Computed values

| formula | space group | system | method | remark | result |
|---|---|---|---|---|---|
| Ca2TiSnO6 | I4/m, No. 87 | - | PBEsol+U | doubtful: it includes the strain energy of another functional's geometry | ΔE_mix vs. I4/mcm CaTiO3 and I4/mcm CaSnO3 4.426 meV per atom |
| NbMo | - | film, in (100) orientation,, about 8 Å thick, with tungsten in place of the outermost molybdenum | WC | - | work function 3.40 eV |